Compound  System  Theory  Remark  Result
amorphous InGaZnO4 (cooled at 270 K/ps)  Zn atom (bonded to 5 O; to 4 O without the defect; 3.71 Å from the defect) at interstitial H (charge +1; as a hydroxyl; nearest metals Ga at 2.5 Å, In at 2.7 Å, Zn at 3.0 Å, In at 3.2 Å and Ga at 3.6 Å)  r²SCAN  such values missed their lab check; a learned potential made the glass  ⁶⁷Zn quadrupolar coupling constant C_Q 23.5 MHz; η (EFG) 0.73
amorphous In-Ga-Zn oxide (In:Ga:Zn = 1:1:2)  Zn atom (neighbours O at 1.93, 1.93 and 2.06 Å; H at 1.71 Å; nearest metal Zn at 2.97 Å; 1.71 Å from the defect) at interstitial H (charge -1; as H on metal; nearest metals Zn at 1.7 Å, In at 1.9 Å, Zn at 3.2 Å, Ga at 3.3 Å and Ga at 3.3 Å)  LAK on r2SCAN geometries  such values missed their lab check; a learned potential made the glass; usually not the lowest form at this charge; the sign means little, as η is near 1  ⁶⁷Zn quadrupolar coupling constant C_Q -20.6 MHz; η (EFG) 0.92
amorphous phase of In-Ga-Zn-O with 1:3:6 cation stoichiometry  Zn atom (bonded to 5 O at 1.93 to 2.43 Å), defect-free, melt-quenched sample 3  HSE06 on r2SCAN geometries  such values missed their lab check; a learned potential made the glass  ⁶⁷Zn quadrupolar coupling constant C_Q -24.5 MHz
amorphous In-Zn-O with In:Zn = 1:3  Zn atom (bonded to 4 O; 2.50 Å from the defect) at an O vacancy holding one H (charge -1; as H on metal; the missing O was bonded to 1 In and 3 Zn; nearest metals Zn at 1.5 Å, Zn at 2.0 Å, Zn at 2.1 Å, In at 2.1 Å and In at 3.5 Å)  HSE06 on r2SCAN geometries  such values missed their lab check; a learned potential made the glass; it may ionize in a larger cell; metals trap two of the electrons, and in HSE06 such forms are almost never as stable as charge +1; the sign means little, as η is near 1  ⁶⁷Zn quadrupolar coupling constant C_Q 20.0 MHz